Computed values

## Mo5Nb3 (P4/mmm), on the lattice of Ta5Nb3
PBEsol+DMFT results
largest lasting moment of a d shell in the paramagnet: 0.094 μB
largest instantaneous moment of a d shell: 1.776 μB
mass enhancement of the quasiparticles: 1.105

## CoFe₇ (Im3̄m, cubic)
PBEsol+DMFT results
largest lasting moment of a d shell in the paramagnet: 2.064 μB
largest instantaneous moment of a d shell: 2.486 μB

## CaMn2Bi2 (P21/m)
PBEsol+DMFT results
remark: not the ground state
largest lasting moment of a d shell in the paramagnet: 3.511 μB
largest instantaneous moment of a d shell: 3.659 μB

## MnCdTe2 (P-4m2)
PBEsol+DMFT results
largest lasting moment of a d shell in the paramagnet: 4.830 μB
largest instantaneous moment of a d shell: 4.848 μB

## Ag₄AuRh (Pmmm, orthorhombic)
PBEsol+DMFT results
largest lasting moment of a d shell in the paramagnet: 0.287 μB
largest instantaneous moment of a d shell: 1.190 μB
mass enhancement of the quasiparticles: 1.344

## SrRh2As2 (I4/mmm)
PBEsol+DMFT results
largest lasting moment of a d shell in the paramagnet: 0.089 μB
largest instantaneous moment of a d shell: 1.208 μB
mass enhancement of the quasiparticles: 1.087

## Hf2MoAu (P4/mmm)
PBEsol+DMFT results
largest lasting moment of a d shell in the paramagnet: 0.066 μB
largest instantaneous moment of a d shell: 1.682 μB
mass enhancement of the quasiparticles: 1.038

## InRh₂Ti (P4/mmm, tetragonal)
PBEsol+DMFT results
largest lasting moment of a d shell in the paramagnet: 0.106 μB
largest instantaneous moment of a d shell: 1.524 μB
mass enhancement of the quasiparticles: 1.143

## NbZrN₂ (P4/mmm, tetragonal)
PBEsol+DMFT results
largest lasting moment of a d shell in the paramagnet: 0.132 μB
largest instantaneous moment of a d shell: 1.608 μB
mass enhancement of the quasiparticles: 1.108

## PtPdBr₆ (R3̄, rhombohedral)
PBEsol+DMFT results
largest lasting moment of a d shell in the paramagnet: 0.412 μB
largest instantaneous moment of a d shell: 0.980 μB
mass enhancement of the quasiparticles: 1.331

## NiPtCo₄ (P6/mmm, hexagonal)
PBEsol+DMFT results
largest lasting moment of a d shell in the paramagnet: 1.164 μB
largest instantaneous moment of a d shell: 1.742 μB
mass enhancement of the quasiparticles: 2.871

## Co₂Si₂Ge (P3̄m1, trigonal)
PBEsol+DMFT results
largest lasting moment of a d shell in the paramagnet: 0.053 μB
largest instantaneous moment of a d shell: 1.305 μB
mass enhancement of the quasiparticles: 1.195

## GaPtFeMn (F4̄3m, cubic), using the MnFeNiGa cell parameters
PBEsol+DMFT results
largest lasting moment of a d shell in the paramagnet: 3.190 μB
largest instantaneous moment of a d shell: 3.414 μB

## SnRh₂Cr (I4/mmm, tetragonal), -1% uniaxial deformation along [110]
PBEsol+DMFT results
largest lasting moment of a d shell in the paramagnet: 3.455 μB
largest instantaneous moment of a d shell: 3.702 μB

## Zn₂AgNi₂Ca (P3̄m1, trigonal)
PBEsol+DMFT results
largest lasting moment of a d shell in the paramagnet: 0.056 μB
largest instantaneous moment of a d shell: 0.875 μB
mass enhancement of the quasiparticles: 1.167

## Zr2NiSb (Amm2)
PBEsol+DMFT results
largest lasting moment of a d shell in the paramagnet: 0.112 μB
largest instantaneous moment of a d shell: 1.033 μB
mass enhancement of the quasiparticles: 1.131

## zircon-type LuVO4 (I41/amd)
PBEsol+DMFT results
largest lasting moment of a d shell in the paramagnet: 0.000 μB
largest instantaneous moment of a d shell: 1.476 μB

## GaZn₂Rh₄Hf (P4/mmm, tetragonal)
PBEsol+DMFT results
largest lasting moment of a d shell in the paramagnet: 0.023 μB
largest instantaneous moment of a d shell: 1.135 μB
mass enhancement of the quasiparticles: 1.074

## BiNiIn₂AgSb (C2, monoclinic), 8 GPa
PBEsol+DMFT results
largest lasting moment of a d shell in the paramagnet: 0.032 μB
largest instantaneous moment of a d shell: 0.948 μB
mass enhancement of the quasiparticles: 1.099

## Ni₅Co (Cmmm, orthorhombic), using the CoCu₅ cell parameters
PBEsol+DMFT results
largest lasting moment of a d shell in the paramagnet: 1.557 μB
largest instantaneous moment of a d shell: 1.858 μB

## PdCuZr₄As₆ (I4̄2m, tetragonal)
PBEsol+DMFT results
largest lasting moment of a d shell in the paramagnet: 0.025 μB
largest instantaneous moment of a d shell: 0.812 μB
mass enhancement of the quasiparticles: 1.005

## MoAs (P6̄m2, hexagonal), -3% uniaxial deformation along [0001]
PBEsol+DMFT results
largest lasting moment of a d shell in the paramagnet: 0.097 μB
largest instantaneous moment of a d shell: 1.746 μB
mass enhancement of the quasiparticles: 1.111

## GaPdLa₂ (P4/mmm, tetragonal)
PBEsol+DMFT results
largest lasting moment of a d shell in the paramagnet: 0.017 μB
largest instantaneous moment of a d shell: 0.739 μB
mass enhancement of the quasiparticles: 1.004

## ordered Mn₃Al₀.₅Ga₀.₅N (Fm3̄m, cubic)
PBEsol+DMFT results
largest lasting moment of a d shell in the paramagnet: 2.642 μB
largest instantaneous moment of a d shell: 3.074 μB

## Al₃CuFe₂ (P4/mmm, tetragonal)
PBEsol+DMFT results
largest lasting moment of a d shell in the paramagnet: 0.336 μB
largest instantaneous moment of a d shell: 1.639 μB
mass enhancement of the quasiparticles: 1.449

## ferroelectric NbLiO₃ (R3c, rhombohedral), shear strain of +3.6% between the [0001] and [11̄00] directions
PBEsol+DMFT results
largest lasting moment of a d shell in the paramagnet: 0.000 μB
largest instantaneous moment of a d shell: 1.360 μB

## Pt₃Mn₂ (I4/mmm, tetragonal)
PBEsol+DMFT results
remark: not the ground state
largest lasting moment of a d shell in the paramagnet: 3.829 μB
largest instantaneous moment of a d shell: 3.953 μB

## Co₂Si (Fm3̄m, cubic), using the Ir₂Si cell parameters
PBEsol+DMFT results
largest lasting moment of a d shell in the paramagnet: 0.483 μB
largest instantaneous moment of a d shell: 1.498 μB
mass enhancement of the quasiparticles: 1.823

## Mo₂WVSi₈ (Pmmm, orthorhombic)
PBEsol+DMFT results
largest lasting moment of a d shell in the paramagnet: 0.212 μB
largest instantaneous moment of a d shell: 1.799 μB
mass enhancement of the quasiparticles: 1.120

## Ru₂HfSb₂ (I4/mmm, tetragonal)
PBEsol+DMFT results
largest lasting moment of a d shell in the paramagnet: 0.048 μB
largest instantaneous moment of a d shell: 1.411 μB
mass enhancement of the quasiparticles: 1.082

## AgNi₇ (Fm3̄m, cubic), using the Pd₇Ag cell parameters
PBEsol+DMFT results
largest lasting moment of a d shell in the paramagnet: 0.678 μB
largest instantaneous moment of a d shell: 1.051 μB
mass enhancement of the quasiparticles: 5.764

## SnMoScN (P3̄m1, trigonal)
PBEsol+DMFT results
largest lasting moment of a d shell in the paramagnet: 0.138 μB
largest instantaneous moment of a d shell: 1.762 μB
mass enhancement of the quasiparticles: 1.088